crystal & space group & case & experiment & functional & remark & result \\
\hline
ScRu2Sb & Fm-3m & (111) slab & - & PBEsol & - & surface energy 2.37 J/m² \\
HfTi2Nb4Mo & R-3m & (10-17) surface & - & PBEsol & - & surface energy 2.32 J/m² \\
LiHf3S6 & P-3m1 & - & - & r2SCAN+rVV10 & - & shear modulus 31 GPa; Young's modulus 76 GPa \\
BaMgSn2Te2O12 & P312 & temperature: 300 & - & Boltzmann equation in r2SCAN & - & mean lattice thermal conductivity at 300 K by the Boltzmann equation in r2SCAN 5.07 W/(m K); lattice thermal conductivity in r2SCAN at 300 K in the worst direction 2.54 W/(m K); ratio of the lattice thermal conductivity in r2SCAN at 300 K in the best direction to that in the worst 2.5; mean width of the phonons, as a share of their frequency, in r2SCAN at 300 K 1.2 %; share of the lattice thermal conductivity that is tunnelling between modes at 300 K by the Boltzmann equation in r2SCAN 4.30 % \\
Cu2ZnP8 & P21/c & - & - & r2SCAN & - & shear modulus 48 GPa; Young's modulus 120 GPa \\
Si19C4 & I-43m & - & - & r2SCAN & - & formation energy 0.23 eV per atom \\
Ga2SnTe4 & I4 & - & - & r2SCAN+rVV10 & - & formation energy -0.32 eV per atom \\
LaY3O6 & Ia-3 & - & - & r2SCAN & - & density 5.29 g/cm³; energy above competing phases 26 meV/atom; cohesive energy 7.13 eV/atom \\
Sr2Sb2O7 & Imma & - & - & r2SCAN & - & formation energy -2.33 eV per atom \\
NaScTi2O6 & R3 & - & - & r2SCAN & - & formation energy -3.29 eV per atom \\
Sm2Au9Al3 & C2/c & (001) slab & - & r2SCAN & - & surface energy 1.07 J/m² \\
YW4C4 & I4/m & (130) surface & - & r2SCAN & - & work function 3.92 eV \\
TiFeCo4Si2 & P4/mmm & - & - & r2SCAN & - & calculated band gap 0.00 eV \\
CuFeSe2 & I-42d & - & - & r2SCAN & without scattering by spins & lattice thermal conductivity along a at 300 K by the Boltzmann equation in r2SCAN 7.69 W/(m K); lattice thermal conductivity along b at 300 K by the Boltzmann equation in r2SCAN 7.69 W/(m K); lattice thermal conductivity along c at 300 K by the Boltzmann equation in r2SCAN 7.90 W/(m K); mean lattice thermal conductivity with one isotope of each element at 300 K by the Boltzmann equation in r2SCAN 7.83 W/(m K); lattice thermal conductivity in its best direction at 300 K by the Boltzmann equation in r2SCAN 7.90 W/(m K) \\
GeO2 & Pbca & - & - & an optimally tuned hybrid (PBE-based) & - & tuned share of exact exchange at short range 27.4 %; spread of the Wannier function that it's tuned on 0.81 Å² \\
pilsenite (Bi4Te3) & R-3m & - & - & r2SCAN+rVV10 & - & magnetic moment 0.00 μB per atom \\
KAlTe2 & I4/mcm & - & - & r2SCAN+rVV10 & - & bulk modulus 24 GPa \\
CaIn2O4 & Fd-3m & gap: HSE06, wavelength: 589, thickness: 500 & - & an independent-particle absorption spectrum (r2SCAN, shifted to HSE06's gap) & - & calculated height of the onset of absorption above the band gap 0.79 eV; refractive index at 589 nm 1.92; birefringence at 589 nm 0.000 \\
PbGeO4 & I41/a & - & - & r2SCAN & - & volume 11.3 Å³ per atom \\
Bi8TiF6 & P21/m & - & - & r2SCAN & - & density 7.68 g/cm³; energy above competing phases 56 meV/atom; cohesive energy 3.51 eV/atom \\
FeS2O6 & P-1 & - & - & r2SCAN+U & without scattering by spins & lattice thermal conductivity along a at 300 K by the Boltzmann equation in r2SCAN+U 2.56 W/(m K); lattice thermal conductivity along b at 300 K by the Boltzmann equation in r2SCAN+U 1.89 W/(m K); lattice thermal conductivity along c at 300 K by the Boltzmann equation in r2SCAN+U 1.84 W/(m K); lattice thermal conductivity in its best direction at 300 K by the Boltzmann equation in r2SCAN+U 2.61 W/(m K); mean lattice thermal conductivity with one isotope of each element at 300 K by the Boltzmann equation in r2SCAN+U 2.08 W/(m K) \\
Cd4ZnS5 & I-4 & - & - & r2SCAN+rVV10 & - & magnetic moment 0.00 μB per atom \\
Fe2CoRh & P4/mmm & - & - & r2SCAN & - & formation energy -0.22 eV per atom \\
MgReC2 & P63/mmc & wavelength: 633, thickness: 10 & - & r2SCAN, for the best-conducting or the mean polarisation & - & energy of the lowest plasmon for the best-conducting or the mean polarisation 1.25 eV \\
WBSe3 & R3m & - & - & r2SCAN+rVV10 & - & calculated band gap 1.36 eV \\
SmVO4 & P21/c & - & - & r2SCAN+U & - & shear modulus 48 GPa; Young's modulus 126 GPa \\
AlB3N4 & P-43m & - & - & HSE06 & - & formation energy -1.03 eV per atom \\
GeSb3Se6 & R3 & - & - & r2SCAN, for the best-conducting or the mean polarisation & above a zero of ε1 at 0.33 eV that is too damped to count & energy of the lowest plasmon for the best-conducting or the mean polarisation 17.57 eV \\
MgCd4O5 & C2/m & - & - & HSE06 & - & calculated least direct gap 1.80 eV; density 7.47 g/cm³; energy above competing phases 44 meV/atom \\
Mg8Ti3NbCO7N4 & P3m1 & - & - & r2SCAN & - & least plasma energy over polarisations 0.00 eV; ratio of the second-greatest to the greatest of the three principal plasma energies 1; share of sunlight that a flat surface absorbs 61 %; transmittance of daylight through a film 200 nm thick 7 %; plasmonic quality −ε1/ε2 at 555 nm 0.00; reflectance at 555 nm 10 % \\
β-VO(PO4) & Pnma & - & VO(PO4) (phase not stated): formation enthalpy = -1658.5 kJ/mol (298 K) & r2SCAN+U & - & formation energy -2.40 eV per atom \\
Li2Zn2Al2AsP3 & P-4m2 & temperature: 300 & - & Boltzmann equation in PET-MAD, on a structure that the potential relaxed and DFT didn't & - & mean lattice thermal conductivity at 300 K by the Boltzmann equation in a learned potential 9.35 W/(m K); lattice thermal conductivity in its best direction at 300 K by the Boltzmann equation in a learned potential 10.99 W/(m K); lattice thermal conductivity in its worst direction at 300 K by the Boltzmann equation in a learned potential 6.08 W/(m K); ratio of the best direction's lattice thermal conductivity to the worst's at 300 K by the Boltzmann equation in a learned potential 1.81; mean lattice thermal conductivity with one isotope of each element at 300 K by the Boltzmann equation in a learned potential 9.59 W/(m K); mean width of the phonons, as a share of their frequency, at 300 K by the Boltzmann equation in a learned potential 1.04 % \\